First-principles data

Calculations on V substituting for Hf in Hf2Au (I4/mmm) (under -0.75% of biaxial strain in the (001) plane, 1 in 18) with r2SCAN+SOC (remark: doubtful: it includes the strain energy of another functional's geometry) yield a ΔE_sub of 1.26 eV. With PBE, we obtain for a substitutional Ge impurity at the Al site (Ge_Al) in ordered Ga0.5Al0.5P (P-4m2) (1 of 8 replaced) a ΔE_sub of 2.12 eV. With PBE, we obtain for a substitutional Ge impurity at the B site (Ge_B) in BAlSb2 (R3m) (1 of 7 replaced) a ΔE_sub of -0.97 eV. With PBE, we obtain for a substitutional Mn impurity at the Co site (Mn_Co) in WCoP (Pnma) (1 of 8 replaced) a ΔE_sub of 0.00 eV. Calculations on a substitutional Ga impurity at the Si site (Ga_Si) (next to 1 C) in Si3CGe2 (P3m1) (1 of 12 replaced) with PBEsol yield a ΔE_sub of 0.42 eV. Calculations on a substitutional Te impurity at the As site (Te_As) (next to 2 Ga and 2 In) in ordered In0.25Ga0.75P0.25As0.75 (Pm) (1 of 12 replaced) with PBEsol (remark: doubtful) yield a ΔE_sub of 0.82 eV. Calculations on Bi substituting for Te in a sheet of Sb2Se2Te (1 in 7) with PET-OMat-S (machine-learned potential) yield a ΔE_sub of 1.28 eV. With PBEsol, we obtain for Ta substituting for Hf in HfNi3 (P63/mmc) (1 in 6) (remark: doubtful: it includes the strain energy of another functional's geometry) a ΔE_sub of 0.64 eV. With PBE+D3(BJ), we obtain for a substitutional Se impurity at the S site (Se_S) (site 5 of 6) in ordered W0.5Mo0.5S1.5Te0.5 (P3m1) (1 of 18 replaced) a ΔE_sub of 0.40 eV. With BLYP, we obtain for a substitutional Al impurity at the Pb site (Al_Pb) in ordered PbSe0.5Te0.5 (R-3m) (1 of 14 replaced) (remark: doubtful: it includes the strain energy of another functional's geometry) a ΔE_sub of 0.69 eV. With PBEsol, we obtain for a substitutional Ga impurity at the In site (Ga_In) in alpha-InCuSe2 (1 of 8 replaced) a ΔE_sub of -0.12 eV. With PBE+D3(BJ), we obtain for a substitutional Sb impurity at the Se site (Sb_Se) in ordered MoS1.5Se0.5 (P-3m1) (1 of 6 replaced) a ΔE_sub of 1.88 eV. With PBEsol, we obtain for a substitutional P impurity at the Se site (P_Se) in a sheet of HfSeTe (1 of 12 replaced) a ΔE_sub of 1.26 eV. Calculations on a substitutional S impurity at the Sb site (S_Sb) in In3P2Sb (P3m1) (1 of 4 replaced) with PET-OMat-S (machine-learned potential) yield a ΔE_sub of -0.95 eV. With MACE-MPA-0 (machine-learned potential), we obtain for a substitutional Ge impurity at the Si site (Ge_Si) in tetragonal WSi2 (1 of 18 replaced) a ΔE_sub of 0.73 eV. Calculations on a substitutional P impurity at the O site (P_O) (1-fold site) in CuPb2TeO6 (I4/m) (1 of 30 replaced) with r2SCAN+rVV10 (remark: doubtful: it includes the strain energy of another functional's geometry) yield a ΔE_sub of 4.89 eV.